Simulation summary

ordered AgBr$_{0.5}$I$_{0.75}$Cl$_{0.75}$ (#8)
functional: TPSS
average DOS within approximately ±0.4 eV of the Fermi level: 0.611 states/eV per atom

Zn$_2$Ga$_2$O$_5$ (#160), biaxial ε$_∥$ = +3%, (10$\bar{1}$0) plane
functional: r²SCAN+D4
V/N: 11.1 Å³ per atom

BaPdH$_2$ (#166)
functional: r²SCAN
lowest ω$_{opt}$(Γ) (< 0 if imaginary): 65.75 1/cm

NaGaSnO4 (I-4)
functional: r²SCAN
directionally averaged lattice thermal conductivity κ$_L$ at 300 K: 3.735 W/m-K
phonon thermal conductivity κ$_{ph}$ in the plane normal to c at 300 K: 3.903 W/m-K
κ$_L$ along the c axis at 300 K: 3.397 W/m-K
directionally averaged lattice thermal conductivity at 300 K without isotope scattering: 3.751 W/m-K

Rb$_3$GaP$_2$O$_8$ (#12)
functional: HSE06
calculated bandgap: 6.21 eV

Mg$_3$RhAg$_2$ (#123)
functional: HSE06
V/N: 17.2 Å³ per atom

LuAP (#74)
functional: PBEsol
remark: without LO-TO splitting
highest optical phonon frequency at Γ: 754 1/cm

Rb$_3$TlCl$_4$ (#139), biaxial ε$_∥$ = -3%, (100) plane
functional: HSE06
calculated lowest direct bandgap: 4.628 eV